Calculated properties

a-GaZnO (Ga:Zn = 2:1), Ga atom (bonded to 4 O; 2.44 Å from the defect) at an O vacancy holding two H (charge +2; as one H on metal and a hydroxyl; the missing O was bonded to 2 Ga and 1 Zn; nearest metals Ga at 1.8 Å, Ga at 1.9 Å, Zn at 3.2 Å, Ga at 3.4 Å and Ga at 3.5 Å)
functional: r²SCAN
remark: such values missed their lab check; a learned potential made the glass
⁷¹Ga quadrupole coupling constant (C_Q): 13.9 MHz
electric-field-gradient (EFG) asymmetry η: 0.38